{"formula": "surface decomposition of Ru(CH₂CHCHCH₂)* to Ru* + CH₂CHCHCH₂* over Ru(101̄5)", "xc": "rev-vdW-DF2", "TS Ru···C distance (bond cleavage) [angstrom]": 2.23, "magnitude of the imaginary frequency at the transition state in the rigid-slab approximation [cm-1]": 91, "q_ads(TS), net Bader charge [e]": -0.35, "ΔE_ZPE‡ for the forward reaction [eV]": -0.02}